## wurtzite GaN alloyed with Nd at 8.33% of the cation sites, stress-free, one quasi-random Ga44Nd4N48 cell
r2SCAN+rVV10 results
mean Z* of Ga normal to the c axis: 2.67 e
average Born effective charge of Ga, ∥ c: 2.79 e
mean Z* of Nd normal to the c axis: 3.45 e
average Born effective charge of Nd, ∥ c: 3.68 e
mean Z* of N normal to the c axis: -2.73 e
average Born effective charge of N, ∥ c: -2.86 e

## wurtzite Ga$_{0.75}$Sc$_{0.25}$N alloyed with Lu at 4.17% of the cation sites, stress-free, one quasi-random Ga34Sc12Lu2N48 cell
r2SCAN+rVV10 results
mean Z* of Ga normal to the c axis: 2.70 e
average Born effective charge of Ga, ∥ c: 2.78 e
mean Z* of Sc normal to the c axis: 3.04 e
average Born effective charge of Sc, ∥ c: 3.32 e
mean Z* of Lu normal to the c axis: 2.87 e
average Born effective charge of Lu, ∥ c: 3.19 e

## wurtzite GaN alloyed with Lu at 16.7% of the cation sites, (0001) film at -3% biaxial strain, one quasi-random Ga40Lu8N48 cell
r2SCAN+rVV10 results
mean Z* of Ga normal to the c axis: 2.63 e
average Born effective charge of Ga, ∥ c: 2.78 e
mean Z* of Lu normal to the c axis: 2.90 e
average Born effective charge of Lu, ∥ c: 3.04 e
mean Z* of N normal to the c axis: -2.68 e
average Born effective charge of N, ∥ c: -2.83 e

## Zn-Zr co-doped wurtzite GaN with 16.7% Zn and 16.7% Zr on the cation sites, (0001) film at -2% biaxial strain, one quasi-random Ga32Zn8Zr8N48 cell
r2SCAN+rVV10 results
mean Z* of Ga normal to the c axis: 2.70 e
average Born effective charge of Ga, ∥ c: 2.82 e
mean Z* of Zn normal to the c axis: 1.86 e
average Born effective charge of Zn, ∥ c: 2.03 e
mean Z* of Zr normal to the c axis: 3.98 e
average Born effective charge of Zr, ∥ c: 4.25 e

## monoclinic (P21/c) Hf0.5Zr0.5O2 with Ga on 18.8% of the cation sites and compensating vacancies on 4.69% of the O sites, stress-free, one quasi-random Hf13Zr13Ga6O61 cell
r2SCAN+rVV10 results
remark: the cell is held, and may deform if free
average Born effective charge of Ga: 3.39 e
average Born effective charge of Hf: 5.03 e
average Born effective charge of Zr: 5.17 e
average Born effective charge of O: -2.51 e

## wurtzite Ga$_{0.75}$Sc$_{0.25}$N alloyed with Y at 12.5% of the cation sites, stress-free, one quasi-random Ga30Sc12Y6N48 cell
r2SCAN+rVV10 results
mean Z* of Ga normal to the c axis: 2.72 e
average Born effective charge of Ga, ∥ c: 2.81 e
mean Z* of Y normal to the c axis: 3.18 e
average Born effective charge of Y, ∥ c: 3.53 e
mean Z* of Sc normal to the c axis: 3.04 e
average Born effective charge of Sc, ∥ c: 3.37 e

## P21/c monoclinic phase of Hf$_{0.5}$Zr$_{0.5}$O$_2$ with Ga dopants at 12.5% of cation sites and charge-neutralizing O vacancies at 3.12% of sites, stress-free, one quasi-random Hf14Zr14Ga4O62 cell
r2SCAN+rVV10 results
average Born effective charge of Ga: 3.49 e
average Born effective charge of Hf: 5.11 e
average Born effective charge of Zr: 5.16 e
average Born effective charge of O: -2.54 e

## wurtzite GaN with Sb on 25% of the cation sites, stress-free, one quasi-random Ga36Sb12N48 cell
r2SCAN+rVV10 results
mean Z* of Ga normal to the c axis: 2.85 e
average Born effective charge of Ga, ∥ c: 2.96 e
mean Z* of Sb normal to the c axis: 3.18 e
average Born effective charge of Sb, ∥ c: 3.36 e
mean Z* of N normal to the c axis: -2.93 e
average Born effective charge of N, ∥ c: -3.06 e

## tetragonal (P42/nmc) Hf$_{0.5}$Zr$_{0.5}$O$_2$:Ga with Ga at a cation-site fraction of 6.25% and compensating V_O at an O-site fraction of 1.56%, clamped to the polar phase's (111) plane at -3% biaxial strain, in its own lowest orientation, one quasi-random Hf15Zr15Ga2O63 cell
r2SCAN+rVV10 results
remark: the tetragonal cell is distorted, and is tetragonal only on average
average Born effective charge of Ga: 3.37 e
average Born effective charge of Hf: 5.10 e
average Born effective charge of Zr: 5.21 e
average Born effective charge of O: -2.56 e

## cation–anion co-doped tetragonal ZrO$_2$ (P42/nmc) with Ga on 12.5% of cation sites and F on 6.25% of anion sites, stress-free, one quasi-random Zr28Ga4O60F4 cell
r2SCAN+rVV10 results
remark: the tetragonal cell is distorted, and is tetragonal only on average
average Born effective charge of Ga: 3.35 e
average Born effective charge of Zr: 5.30 e
average Born effective charge of O: -2.59 e
average Born effective charge of F: -1.57 e

## wurtzite GaN alloyed with Sc at 25% of the cation sites, (0001) film at -1% biaxial strain, one quasi-random Ga36Sc12N48 cell
r2SCAN+rVV10 results
mean Z* of Ga normal to the c axis: 2.67 e
average Born effective charge of Ga, ∥ c: 2.79 e
mean Z* of Sc normal to the c axis: 3.04 e
average Born effective charge of Sc, ∥ c: 3.25 e
mean Z* of N normal to the c axis: -2.76 e
average Born effective charge of N, ∥ c: -2.90 e

## wurtzite GaN alloyed with Gd at 8.33% of the cation sites, stress-free, one quasi-random Ga44Gd4N48 cell
r2SCAN+rVV10 results
mean Z* of Ga normal to the c axis: 2.66 e
average Born effective charge of Ga, ∥ c: 2.78 e
mean Z* of Gd normal to the c axis: 3.18 e
average Born effective charge of Gd, ∥ c: 3.47 e
mean Z* of N normal to the c axis: -2.71 e
average Born effective charge of N, ∥ c: -2.84 e

## wurtzite GaN with Lu on 8.33% of the cation sites, (0001) film at -2% biaxial strain, one quasi-random Ga44Lu4N48 cell
r2SCAN+rVV10 results
mean Z* of Ga normal to the c axis: 2.63 e
average Born effective charge of Ga, ∥ c: 2.78 e
mean Z* of Lu normal to the c axis: 2.85 e
average Born effective charge of Lu, ∥ c: 3.02 e
mean Z* of N normal to the c axis: -2.65 e
average Born effective charge of N, ∥ c: -2.80 e

## Ca-Ta co-doped wurtzite GaN with 16.7% Ca and 8.33% Ta on the cation sites, stress-free, one quasi-random Ga36Ca8Ta4N48 cell
r2SCAN+rVV10 results
mean Z* of Ga normal to the c axis: 2.72 e
average Born effective charge of Ga, ∥ c: 2.80 e
mean Z* of Ca normal to the c axis: 2.17 e
average Born effective charge of Ca, ∥ c: 2.31 e
mean Z* of Ta normal to the c axis: 3.68 e
average Born effective charge of Ta, ∥ c: 4.01 e

## Be-Hf co-doped wurtzite GaN with 12.5% Be and 12.5% Hf on the cation sites, stress-free, one quasi-random Ga36Be6Hf6N48 cell
r2SCAN+rVV10 results
mean Z* of Ga normal to the c axis: 2.67 e
average Born effective charge of Ga, ∥ c: 2.80 e
mean Z* of Hf normal to the c axis: 3.52 e
average Born effective charge of Hf, ∥ c: 4.25 e
mean Z* of Be normal to the c axis: 1.87 e
average Born effective charge of Be, ∥ c: 1.92 e

## wurtzite GaN with Ge on 12.5% of the cation sites and compensating vacancies on 4.17% of the cation sites, stress-free, one quasi-random Ga40Ge6N48 cell
r2SCAN+rVV10 results
mean Z* of Ga normal to the c axis: 2.65 e
average Born effective charge of Ga, ∥ c: 2.78 e
mean Z* of Ge normal to the c axis: 3.11 e
average Born effective charge of Ge, ∥ c: 3.26 e
mean Z* of N normal to the c axis: -2.60 e
average Born effective charge of N, ∥ c: -2.72 e